| Compound | Case | Method | Wiberg bond order from Hf to the ligand's carboxyl O | Wiberg bond order from Hf to the ligand's ring N | Wiberg bond order from Hf to hydroxide | Lowest Wiberg bond order from Hf to water | Highest Wiberg bond order from Hf to water |
|---|---|---|---|---|---|---|---|
| [Hf(C6H4NO2)(OH)(H2O)5]2+ cation in aqueous media | dodecahedral, singlet, ligand bound by 1 carboxyl O and 1 ring N; ligand, in any protonation state: picolinate | ωB97M-V/SMD//B3LYP-D4 with no outer waters | 0.56 | 0.36 | 0.90 | 0.31 | 0.37 |